Computed values

crystal & space group & case & method & remark & result \\
\hline
TiLaP2O8 & C2 & - & hybrid DFT (HSE06) & - & calculated gap between filled and empty levels 3.224 eV; largest spin moment on one atom 0.756 μB \\
AlAu8Pd2(100) surface & C2/m & 6.9 Å film & hybrid DFT (HSE06) & - & work function 4.95 eV \\
CuPd2Zr & I4/mmm & - & hybrid DFT (HSE06) & - & calculated band gap 0.00 eV \\
HfTi5N4 & P-1 & neutral N vacancy (next to 1 Hf and 5 Ti), 30-atom cell & DFT (r2SCAN) & - & mean outward shift of the defect site's first shell of neighbours 0.033 Å; largest shift of a host atom 0.102 Å \\
AlIn2AsSb2 & I-4m2 & neutral Al interstitial (Al_i), 30-atom cell, from the pure elements & PET-MAD-S 1.6 (machine-learned potential) & - & defect formation energy 1.79 eV \\
Ir5CuAl4 & P4/mmm & - & hybrid DFT (HSE06) & doubtful: it includes the strain energy of another functional's geometry & energy of formation -0.93 eV/atom \\
AgGeSeS2 & C2/m & free-standing 2D crystal, 2 layers & DFT (LDA) & - & cleavage energy 0.27 J/m2 \\
Sb2CrS6 & C2/m & free-standing 2D crystal, 2 layers & DFT (LDA) & - & density of states within about 0.2 eV of the Fermi level 0.334 states/eV per atom; spin polarisation near the Fermi level -38.92 %; largest spin moment on one atom 2.456 μB \\
AlGa6As4Sb3 & Cm & - & DFT (r2SCAN) & - & lattice constant a 7.195 Å; lattice constant b 4.154 Å; lattice constant c 23.87 Å \\
TlFeBr3 & Pnma & (010) surface, 5.7 Å film & hybrid DFT (HSE06) & - & ionization energy 6.19 eV \\
CaZnSbH & R3m & Sn substituting for Sb, 1 in 8 & hybrid DFT (HSE06) & doubtful: a missing or small moment may come from starting with too little spin, or none & calculated widest gap near the Fermi level 0.363 eV; calculated gap between filled and empty levels 0.000 eV; net spin moment of the cell 0.000 μB; largest spin moment on one atom 0.000 μB \\
ZnFe8(110) surface & I4/mmm & 11.9 Å film & r2SCAN+rVV10 & doubtful: it includes the strain energy of another functional's geometry & surface energy 2.90 J/m2 \\